Computed values

At the SevenNet-0 (machine-learned potential) level, a neutral vacant N site (Vac_N) (next to 3 Cr and 3 Ti) in Ti4CrCN4 [R-3m] (40-atom cell, μi = μi(pure element)) shows a formation energy of 1.0 eV.

According to r2SCAN, a neutral vacant Sn site (Vac_Sn) (next to 2 S and 4 Se) in ordered Sn0.4Ge0.6S0.4Se0.6 [Cm] (50-atom cell, μi = μi(pure element)) (remark: doubtful: it includes the strain energy of another functional's geometry) has a formation energy of -0.2 eV.